{"formula": "(100) monoclinic gallium sesquioxide surface", "case": "17.9 Å slab", "xc": "DFT-PBEsol", "VBM depth below vacuum [eV]": 7.07}